compound; space group; system; theory; remark; result
Si; Fd-3m; interstitial Hf at the Frank partial of interstitial type, Burgers vector 1/3⟨111⟩, line along ⟨110⟩, fault plane (111), core structure: 5/7 ring, with every atom fourfold, one defect per 15.4 Å of line; r2SCAN; not checked against measurements; "(+1/0) transition level above the bulk valence band maximum for the defect at the dislocation core 0.20 eV; charge transition level ε(+1/0) in the bulk, relative to the VBM 0.63 eV; charge transition level ε(0/-1) in the bulk, relative to the VBM 0.72 eV"
BAs (F-43m) with Be on 1.56% of the B sites (5.7×10²⁰ cm⁻³); -; periodic array of neutral dopants, at the undoped r2SCAN lattice, no spin-orbit coupling; LAK on r2SCAN geometries; not checked against measurements; free holes per dopant 1
single Si vacancy in the near-interface region of Al2O3 on (001)-oriented Si; -; in Si, d = 4.6 Å from interface 1 (top Si(001) face/Al2O3), site CN = 4 (Si); HISS; "one site in one model; the defect moves or rebonds away from this site; a nearby site is lower; a lower state of another sort isn't counted; includes a wider rearrangement of the stack; not converged with the cell's size; the same calculation in HSE06 missed its lab check"; thermodynamic transition level ε(0/-2) relative to the Si valence band maximum 1.02 eV
monoclinic HfO2; P21/c; F on O's site next to La on Hf's site, charge +1, spin 1/2, on the O site with 3 Hf at a mean 2.08 Å, about C1 symmetry, nucleus: Hf with 7 O at 2.02 to 2.28 Å, 3.92 Å from the atom with the most spin; PBEsol on HSE06 geometries; the isotropic part lacks core polarization; "isotropic hyperfine coupling constant of ¹⁷⁷Hf 0.70 MHz; axial part (A∥ − A_iso)/2 of the ¹⁷⁷Hf hyperfine tensor 3.56 MHz"
rutile TiO2; P42/mnm; Pd on Ti's site, charge -1, spin 1/2, about D2h symmetry, nucleus: Pd with 6 O at 2.02 to 2.11 Å, part of the defect and with the most spin; DD-PBE0 on HSE06 geometries; "transition-metal guests' couplings missed their lab check; the orbital term is left out, and may be large"; Pd-105 anisotropic hf coupling b (A_parallel = a_iso + 2b) -34.9 MHz
tetragonal BaTiO3; P4mm; Y on Ti's site, with the pure elements as reservoirs; HSE06; "the perfect host is probably unstable at 0 K; a hybrid suits this metal reservoir poorly; not checked against measurements"; formation energy in the +1 charge state with the Fermi level at the valence band maximum 1.59 eV
copper (Cu); Fm-3m, No. 225; brittle cleavage along a (100) sheet of Zn solutes occupying Cu lattice sites, 3.92 Zn atoms/nm² (1 per 4 primitive surface cells), charge-neutral supercell, cleaved between atomic layers 1.79 Å apart; RPBE on rescaled r2SCAN geometries; not checked against measurements; "change in rigid work of separation per Zn atom relative to the pure crystal -0.22 eV; peak cohesive stress in unrelaxed cleavage, approximated by the stress at r2SCAN's peak-stress opening 17.2 GPa; peak traction change Δσ_max/σ_max,0 relative to the pure crystal (estimated at the r²SCAN peak opening) -5.5 %"
bare RuO2(110); -; ordered monolayer of the thiol C18H38S (R-SH → RS* + H*, R = octadecyl, H* on a surface anion), 5.1 molecules per nm², 2 per cell; r2SCAN+rVV10 on rev-vdW-DF2 geometries; "not checked against measurements; r2SCAN+rVV10's magnetism here may be an artefact; without spin, though the layer may be magnetic"; reaction energy per molecule relative to the uncoated surface and gas-phase molecules (negative = favorable) -3.34 eV
titanium disilicide (TiSi2); Cmcm, No. 63; vacancy-assisted Cr migration, substituting for Ti, with an Ti vacancy partner, cell setting a < c < b; RPBE on r2SCAN geometries; -; μ(Cr) in the lowest-energy state 1.22 μ_B
wurtzite gallium nitride; -; S atom occupying a N lattice site complexed with the N vacancy, charge 0, Cs symmetry, local vibrational mode: the 2nd highest of 3, in a phonon gap; r2SCAN; the structure may be metastable in r2SCAN; "fraction of the mode's kinetic energy localized on the defect's S atom 0.77; squared amplitude of the normalised mass-weighted eigenvector on a Ga atom 2.28 Å from the defect S, larger of 2 such values 0.10; lesser of the fractional contributions to the mode kinetic energy from the 2 Ga neighbours 2.28 Å away from the S of the defect 0.09; angle of the mode eigenvector to the crystallographic c axis at the defect's sulfur atom 87 degrees"
an extra Sn atom in amorphous NbN; -; relaxed from the largest voids, mean over sites; r2SCAN; a learned potential made the glass; "Bader charge of Sn at rest 0.22 e; Bader volume of Sn at rest 20.6 Å³; magnetic moment of Sn at its equilibrium site 0 μ_B; distance from Sn to its nearest neighbor at rest 2.27 Å"
boron nitride (BN); F-43m, No. 216; Nb atom occupying a B lattice site, Δμi = 0 for all elements, relative to the elemental phases; rev-vdW-DF2 with HSE06 band edges; "not converged with the cell's size; not checked against measurements"; "formation energy ΔEf with the Fermi level at the center of the bandgap 10.37 eV; most stable charge state with the Fermi level at midgap 1 e"
ordered Mg0.75Cd0.25Te; P-43m, No. 215; Ru interstitial, alloy with an ordered atomic arrangement; r2SCAN+rVV10; -; "Bader charge of the Ru atom in charge state +2 0.12 e; Bader charge of the Ru atom in charge state +1 -0.09 e; Bader charge of the Ru atom in charge state 0 -0.32 e; Bader charge of the Ru atom in charge state -1 -0.73 e"
the reaction SiH3Cl* → SiH3* + Cl* on Co/Si-terminated CoSi(100) precovered with 13.7 Si per nm²; -; 1.17 nm² cell; RPBE//rev-vdW-DF2; not checked against measurements; ΔEr (each adsorbed species calculated separately) -1.34 eV
cubic zinc sulfide; -; Mn diffusing interstitially, path: the lowest for long-range travel, charge +2; r2SCAN; not checked against measurements; "Em(ΔV/V0 = -1.5%, hydrostatic strain) 0.830 eV; Em(ΔV/V0 = +1.5%, hydrostatic strain) 0.805 eV; lowest migration barrier over all orientations under -2% biaxial strain in the (001) plane 0.825 eV; lowest migration barrier over all orientations under +2% biaxial strain in the (001) plane 0.797 eV; migration energy at -1% strain under uniaxial stress along [110], most favorable orientation 0.808 eV; migration energy at +1% strain under uniaxial stress along [110], most favorable orientation 0.802 eV"
α-quartz germanium dioxide; P3_121, No. 152; F atom occupying an O lattice site complexed with a Hf atom occupying a Ge lattice site, charge 0, spin 1/2, about C1 symmetry, nucleus: F with 1 Hf at 1.97 Å, part of the defect, 2.41 Å from the atom with the most spin; r2SCAN on HSE06 geometries; "this charge is never the stable one; in a test radical the isotropic part was over 25% off the all-electron value"; "¹⁹F isotropic hfc constant 475 MHz; anisotropic hf coupling A_aniso of ¹⁹F (A∥ = A_iso + 2A_aniso) 165 MHz"
MgZnSe2; P-4m2; interstitial Au, an ordered alloy; HSE06; "a lower state may be missing; spin-orbit coupling matters here, and is left out; less sure for a partly filled d or f shell; the host's gap may be too narrow; this method missed its lab check"; "(+1/-1) transition level above the valence band 2.49 eV; (+1/-1) transition level below the conduction band 0.45 eV"
ordered Hf0.5Zr0.5O2; Pc, No. 7; Ta atom occupying a Hf lattice site complexed with a H interstitial, net spin moment: 0 μB for charge 0, 1 μB for charge -1, metastable defect configuration for charge -1; DD-r2SCAN; such values missed their lab check; "Franck–Condon energy EFC in final charge state 0, from the ground-state geometry of initial charge state -1 0.93 eV; Huang–Rhys factor S for relaxation in charge state 0 from the geometry of charge state -1 16; 1D effective phonon energy ħΩ, charge 0, 0/-1 CCD 49 meV; Franck–Condon energy EFC in final charge state -1, from the ground-state geometry of initial charge state 0 0.89 eV; Huang–Rhys factor S for relaxation in charge state -1 from the geometry of charge state 0 16; 1D effective phonon energy ħΩ, charge -1, 0/-1 CCD 48 meV"
wurtzite aluminum nitride; -; Mg atom occupying an Al lattice site complexed with a Si atom occupying an Al lattice site, charge 0, atom: Mg with 4 N at 2.01 to 2.07 Å, part of the defect; PBEsol ΔSCF on r2SCAN geometries; "such values missed their lab check, which had only other elements; the frozen core may make Mg's shifts 10 to 20% too large"; Mg 2p core-level binding energy shift relative to substitutional Mg on the Al site in charge state -1 0.63 eV
gallium substituting for hafnium near the interface of amorphous HfO2 on amorphous In3GaZn2O8; -; at a depth of 1.2 Å in amorphous HfO2 from interface 2, 6-fold coordinated by O; HSE06; "one site in one model; involves a charge at which the stack's own anions bond to each other; this method missed its lab check"; effective correlation energy U (negative for negative-U behavior), charge state 0 -0.88 eV
amorphous In-Ga-Zn oxide (In:Ga:Zn = 2:3:1); -; "O atom (bonded to 2 In, 1 Ga and 1 Zn; 2.88 Å from the defect) at interstitial H (charge -1; as a hydroxyl; nearest metals Zn at 2.2 Å, In at 2.4 Å, In at 2.6 Å, In at 2.8 Å and Ga at 3.3 Å)"; LAK on r2SCAN geometries; "such values missed their lab check; a learned potential made the glass; metals trap two of the electrons, and in HSE06 such forms are almost never as stable as charge +1; the sign means little, as η is near 1"; electric quadrupole coupling constant C_Q of the O-17 nucleus -2.34 MHz
C-type yttrium oxide; -; Ti atom occupying an Y lattice site, 6-fold O-coordinated Y site, mean distance 2.28 Å, total magnetic moment 1 μB for q = +2 and 0 μB for q = +1, metastable configuration for q = +1; HSE06; "from an extrapolated curve; such values missed their lab check"; "Franck–Condon energy EFC in final charge state +2, from the ground-state geometry of initial charge state +1 1.16 eV; Huang–Rhys factor S for relaxation in charge state +2 from the geometry of charge state +1 34"
amorphous In-Zn mixed oxide with a molar In-to-Zn ratio of 1:1; -; "Zn atom (bonded to 4 O; 3.74 Å from the defect) at an O vacancy (charge +2; the missing O was bonded to 1 In and 2 Zn; nearest metals Zn at 2.0 Å, In at 2.1 Å, Zn at 2.4 Å, Zn at 3.4 Å and Zn at 3.4 Å)"; LAK on r2SCAN geometries; "such values missed their lab check; a learned potential made the glass; includes a lasting rearrangement of the glass"; nuclear quadrupole coupling constant C_Q of ⁶⁷Zn 24.2 MHz
a-InGaZnO (In:Ga:Zn = 2:1:1); -; O atom (of those within 4 Å) whose 1s level changes most at an O vacancy (charge +2); HSE06 on r2SCAN geometries; "such values missed their lab check; a learned potential made the glass; some sites aren't minima in HSE06; some sites include a lasting rearrangement of the glass"; "mean abs(C_Q) of ¹⁷O bonded to 3 In and 1 Ga (3 sites) 3.72 MHz; average absolute quadrupolar coupling constant C_Q of O-17, 6 sites bonded to 1 In, 1 Ga and 1 Zn 4.57 MHz"